Computed values

KBe2H5 [C2]
functional: hybrid DFT (HSE06)
computed electronic band gap: 5.93 eV